DFT results

Crystal, Symmetry, Case, Theory, Remark, Result
Ti4In2BO, P-3m1, -, DFT (PBEsol), -, enthalpy of formation -0.93 eV per atom
LiAg3Cl4, #12, -, DFT (PBE), -, electron effective mass 0.31 m_e
TiCu, #166, lattice parameters set to TiAl values, DFT (PBEsol), -, nearest-neighbor distance averaged over all atoms 2.844 Å; mean distance d_avg of the 12 nearest atoms from the Cu site 2.846 Å
Ga2AlN3, #146, -, DFT (PBE), -, lowest optical-branch frequency at the BZ center (negative for an imaginary mode) 152.9 cm^-1; average high-frequency dielectric constant 5.434
PbSc2TiO6, #155, at a pressure of 6 GPa, DFT (PBE), -, orientationally averaged effective hole mass (harmonic average) 4.489 m_e
SiGe, #194, -, DFT (PBEsol), -, electronic density of states near the Fermi level (within about 0.2 eV) 0.363 states/eV per atom; average band velocity magnitude at E_F 11.15 10⁵ m/s; G_VRH 28.06 GPa; Hill-averaged Young's modulus 75.48 GPa; energy per atom referenced to the P3m1 structure 255.5 meV per atom
BaPbHf2O6, #38, -, DFT (LDA), doubtful, electron effective mass 0.89 m_e
PtSSe, -, "ultrathin sheet, under an in-plane biaxial strain of +1.5%", GFN1-xTB (tight binding), -, strain energy 3.955 meV per atom; mean in-plane 2D stress (positive = tensile) 1.063 N/m